First-principles data

Within r²SCAN, Au3InGaSb (P21/m) is found to have an interband ε2 (0.5 eV) of 156, an interband ε2 (0.75 eV) of 91, an interband ε2 (1 eV) of 61, an interband ε2 (1.25 eV) of 48, an interband ε2 (1.5 eV) of 38 and an interband ε2 (2 eV) of 21.
Within r²SCAN, SnIr$_2$BaSb (P2$_1$/m, monoclinic) is found to have an interband ε2 (0.5 eV) of 67, an interband ε2 (0.75 eV) of 48, an interband ε2 (1 eV) of 31, an interband ε2 (1.25 eV) of 26, an interband ε2 (1.5 eV) of 20 and an interband ε2 (2 eV) of 16.
Within r²SCAN, Cu$_2$Ni$_3$ (R$\bar{3}$m, rhombohedral) is found to have an interband ε2 (3 eV) of 10 and an interband ε2 (5 eV) of 4.2.
Zn$_9$Mg$_2$La$_3$ (Immm, orthorhombic) was studied in r²SCAN, where its interband ε2 (3 eV) equals 9.5 and its interband ε2 (5 eV) equals 6.9.
Within r²SCAN, Mg2Pd8As (Immm) is found to have an interband ε2 (3 eV) of 10 and an interband ε2 (5 eV) of 5.3.
AuPd$_4$B (C2/c, monoclinic) was studied in r²SCAN, where its interband ε2 (3 eV) equals 10 and its interband ε2 (5 eV) equals 5.8.
Within r²SCAN, InZn$_6$Ba$_2$ (P$\bar{3}$m1, trigonal) is found to have an interband ε2 (0.5 eV) of 96, an interband ε2 (0.75 eV) of 64, an interband ε2 (1 eV) of 50, an interband ε2 (1.25 eV) of 29, an interband ε2 (1.5 eV) of 23 and an interband ε2 (2 eV) of 18.
Ga$_2$Pt$_9$W (P4/mmm, tetragonal) was studied in r²SCAN, where its interband ε2 (3 eV) equals 23 and its interband ε2 (5 eV) equals 7.8.
Within r²SCAN, InAu$_3$Ag$_4$Ba$_2$ (P$\bar{4}$m2, tetragonal) is found to have an interband ε2 (0.5 eV) of 82, an interband ε2 (0.75 eV) of 54, an interband ε2 (1 eV) of 41, an interband ε2 (1.25 eV) of 26, an interband ε2 (1.5 eV) of 19 and an interband ε2 (2 eV) of 8.6.
MnNb$_2$Ta$_2$ (I4/mmm, tetragonal) was studied in r²SCAN, where its interband ε2 (0.5 eV) equals 56, its interband ε2 (0.75 eV) equals 46, its interband ε2 (1 eV) equals 38, its interband ε2 (1.25 eV) equals 31, its interband ε2 (1.5 eV) equals 30 and its interband ε2 (2 eV) equals 28.
Within r²SCAN, Ga$_5$CuMg$_4$ (I4, tetragonal) is found to have an interband ε2 (3 eV) of 16 and an interband ε2 (5 eV) of 3.7.
ZrZn12 (I4/mmm) was studied in r²SCAN, where its interband ε2 (3 eV) equals 32 and its interband ε2 (5 eV) equals 5.3.
Within r²SCAN, Co$_2$Fe$_3$Y (P6/mmm, hexagonal) is found to have an interband ε2 (3 eV) of 16 and an interband ε2 (5 eV) of 6.9.
GaPdSr (P6$_3$/mmc, hexagonal) was studied in r²SCAN, where its interband ε2 (0.5 eV) equals 68, its interband ε2 (0.75 eV) equals 20, its interband ε2 (1 eV) equals 8.5, its interband ε2 (1.25 eV) equals 16, its interband ε2 (1.5 eV) equals 16 and its interband ε2 (2 eV) equals 5.1.
IrScGe (P$\bar{6}$2m, hexagonal) was studied in r²SCAN, where its interband ε2 (3 eV) equals 16 and its interband ε2 (5 eV) equals 9.9.
ZrIrP (P21/m) was studied in r²SCAN, where its interband ε2 (3 eV) equals 18 and its interband ε2 (5 eV) equals 12.